CaMg2Bi2(0001)/tetragonal BaTiO3(110), lattice match 3
functional: r2SCAN+rVV10
interface separation energy: 1.10 J m⁻²
minimum distance across the interface d_min: 1.92 Å
interface dipole: -0.128 eV